According to DFT (LDA), BaMg$_{3}$La$_{2}$ (P4/mmm) (-1.5% uniaxial strain along [110]) has a V/N of 31.1 Å³/atom.